{"formula": "TaNbIn", "sg": "I4mm, #107", "xc": "r2SCAN+SOC", "DOS near E_F (about ±0.4 eV) [states/eV per atom]": 0.746}
{"formula": "D03 Fe₃Ga", "sg": "Fm3̄m, #225", "case": "Fe-site Ge (next to 8 Fe), 16.7% Ge doping", "xc": "r²SCAN", "remark": "doubtful: this method may have relaxed the cell to another structure than the given one", "DOS near E_F (about ±0.4 eV) [states/eV per atom]": 0.654, "near-E_F spin polarization [%]": -50.90, "total spin moment m_s of the cell [μ_B]": 12.18, "largest local spin magnetic moment μ_spin [μ_B]": 2.796}
{"formula": "Sr₂Ga₃", "sg": "Fdd2, #43", "case": "Ga-site Sn (10-fold site), on 1 of 18 sublattice sites", "xc": "r2SCAN+SOC", "DOS near E_F (about ±0.4 eV) [states/eV per atom]": 0.456}
{"formula": "V3WAl2C2", "sg": "P3m1", "case": "Nb substituting for V (site 3 of 3), 1 in 12", "xc": "PBEsol", "DOS near E_F (about ±0.4 eV) [states/eV per atom]": 0.547}
{"formula": "BaPd₄B", "sg": "Pnma, #62", "xc": "LDA", "DOS near E_F (about ±0.4 eV) [states/eV per atom]": 0.302}
{"formula": "Ba₄Zn₃Al", "sg": "Pmm2, #25", "xc": "PBEsol", "DOS near E_F (about ±0.4 eV) [states/eV per atom]": 0.847}
{"formula": "TaNb3Ir8", "sg": "P1", "xc": "r²SCAN", "DOS near E_F (about ±0.4 eV) [states/eV per atom]": 0.628, "mixing enthalpy with respect to C2/m TaIr₂ and C2/m NbIr₂ [meV per atom]": 0.175}
{"formula": "ZrMoN₂", "sg": "R3̄, #148", "xc": "r2SCAN+SOC", "DOS near E_F (about ±0.4 eV) [states/eV per atom]": 0.304}
{"formula": "IrPt₄Ni₅", "sg": "P4/mmm, #123", "xc": "HSE06", "DOS near E_F (about ±0.4 eV) [states/eV per atom]": 0.406, "near-E_F spin polarization [%]": -34.11, "largest local spin magnetic moment μ_spin [μ_B]": 1.311}
{"formula": "Mg₂FeO₄", "sg": "Fddd, #70", "case": "neutral Fe-on-Mg antisite, 28-atom simulation cell", "xc": "PBEsol", "remark": "doubtful: it relaxed to a cell whose proportions differ from the given one's by over 8%", "DOS near E_F (about ±0.4 eV) [states/eV per atom]": 0.394, "near-E_F spin polarization [%]": 47.84, "total spin moment m_s of the cell [μ_B]": 20.22, "largest local spin magnetic moment μ_spin [μ_B]": 3.437}
{"formula": "Au₁₂CuIn₃", "sg": "P4/mmm, #123", "case": "neutral In-on-Au antisite (site 1 of 5), 32-atom simulation cell", "xc": "r²SCAN", "remark": "doubtful", "DOS near E_F (about ±0.4 eV) [states/eV per atom]": 0.331}
{"formula": "HfZrIr4Zn2", "sg": "I-4m2", "xc": "TM", "DOS near E_F (about ±0.4 eV) [states/eV per atom]": 0.327}
{"formula": "Mg₂Sc₂Au₂AgZn", "sg": "P4̄m2, #115", "xc": "r²SCAN", "DOS near E_F (about ±0.4 eV) [states/eV per atom]": 0.494}
{"formula": "Ta₆NbMo", "sg": "Cmmm, #65", "case": "neutral Nb-on-Ta antisite (next to 8 Ta), 32-atom simulation cell", "xc": "r²SCAN", "DOS near E_F (about ±0.4 eV) [states/eV per atom]": 1.201}
{"formula": "HfTiV₂O₈", "sg": "Imm2, #44", "case": "neutral vacancy on the vanadium sublattice (site 1 of 2), 36-atom simulation cell", "xc": "PBEsol", "DOS near E_F (about ±0.4 eV) [states/eV per atom]": 0.236, "near-E_F spin polarization [%]": 34.20, "total spin moment m_s of the cell [μ_B]": 0.996, "largest local spin magnetic moment μ_spin [μ_B]": 0.312}
{"formula": "La₂Zn₆SiGe", "sg": "Amm2, #38", "xc": "r²SCAN", "DOS near E_F (about ±0.4 eV) [states/eV per atom]": 0.264, "Hill shear modulus [GPa]": 56.60, "VRH Young's modulus [GPa]": 138.4, "mixing enthalpy with respect to I4mm LaZn₃Si and I4mm LaZn₃Ge [meV per atom]": -0.052, "isotropic Poisson ratio (VRH)": 0.222, "longitudinal sound velocity v_l (polycrystalline) [km s⁻¹]": 4.851}
{"formula": "Ta₄GaTe₂Se₂S₄", "sg": "Imm2, #44", "xc": "r2SCAN+SOC", "DOS near E_F (about ±0.4 eV) [states/eV per atom]": 0.299}
{"formula": "LaZnGa₃", "sg": "P1̄, #2", "xc": "HSEsol", "DOS near E_F (about ±0.4 eV) [states/eV per atom]": 0.258}
{"formula": "YbRu2Ge2", "sg": "I4/mmm", "case": "neutral Ge vacancy, 25-atom cell", "xc": "HSE06", "remark": "doubtful", "DOS near E_F (about ±0.4 eV) [states/eV per atom]": 0.457}
{"formula": "YAg₇Al₅", "sg": "C2, #5", "case": "neutral Ag-on-Al antisite (site 2 of 3), 26-atom simulation cell", "xc": "AM05", "DOS near E_F (about ±0.4 eV) [states/eV per atom]": 0.324}
{"formula": "Y2Ge2Bi", "sg": "P4/mbm", "case": "neutral Ge vacancy, 30-atom cell", "xc": "r²SCAN", "DOS near E_F (about ±0.4 eV) [states/eV per atom]": 0.467}
{"formula": "kotulskite (PdTe)", "sg": "P63/mmc", "case": "S substituting for Te, 1 in 16", "xc": "r²SCAN", "DOS near E_F (about ±0.4 eV) [states/eV per atom]": 0.519}
{"formula": "Ti₃S₅Te", "sg": "P3m1, #156", "case": "neutral interstitial O atom, 36-atom simulation cell", "xc": "GFN1-xTB (tight binding)", "DOS near E_F (about ±0.4 eV) [states/eV per atom]": 1.452}
{"formula": "V₂TaMoS₈", "sg": "P6̄m2, #187", "case": "S-site Cl (site 4 of 4), on 1 of 24 sublattice sites", "xc": "r2SCAN+D3(BJ)", "DOS near E_F (about ±0.4 eV) [states/eV per atom]": 0.287, "near-E_F spin polarization [%]": -35.03, "total spin moment m_s of the cell [μ_B]": 6.487, "largest local spin magnetic moment μ_spin [μ_B]": 0.979}
{"formula": "Gd₄RhIn", "sg": "F4̄3m, #216", "case": "neutral Gd self-interstitial, 24-atom simulation cell", "xc": "PBEsol", "DOS near E_F (about ±0.4 eV) [states/eV per atom]": 1.395, "near-E_F spin polarization [%]": -34.66, "total spin moment m_s of the cell [μ_B]": 123.3, "largest local spin magnetic moment μ_spin [μ_B]": 7.191}
{"formula": "HfTaPt₂Si₂", "sg": "Pmn2₁, #31", "xc": "r2SCAN+SOC", "DOS near E_F (about ±0.4 eV) [states/eV per atom]": 0.431, "mixing enthalpy with respect to Pnma HfPtSi and Pnma TaPtSi [meV per atom]": 9.587}
{"formula": "Ta₂GaC MAX phase", "case": "Ga-site Hg, on 1 of 8 sublattice sites", "xc": "r2SCAN+SOC", "DOS near E_F (about ±0.4 eV) [states/eV per atom]": 0.354}
{"formula": "TaRuPt₂", "sg": "P4/mmm, #123", "case": "neutral interstitial O atom, 32-atom simulation cell", "xc": "PBEsol", "DOS near E_F (about ±0.4 eV) [states/eV per atom]": 0.573}
{"formula": "Sc₈SiAs₃Te₄", "sg": "R3̄m, #166", "case": "Te-site S (site 1 of 2), on 1 of 8 sublattice sites", "xc": "SG4", "DOS near E_F (about ±0.4 eV) [states/eV per atom]": 0.396}
{"formula": "W₂TiMoS₈", "sg": "P3m1, #156", "case": "Mo-site Bi, on 1 of 4 sublattice sites", "xc": "GFN1-xTB (tight binding)", "remark": "doubtful: it relaxed to a cell whose proportions differ from the given one's by over 8%", "DOS near E_F (about ±0.4 eV) [states/eV per atom]": 0.363}
{"formula": "HfZr₂Ti₂N₅", "sg": "I4mm, #107", "xc": "r²SCAN", "DOS near E_F (about ±0.4 eV) [states/eV per atom]": 0.399}
{"formula": "rock-salt ZrN", "xc": "HSE06", "DOS near E_F (about ±0.4 eV) [states/eV per atom]": 0.264}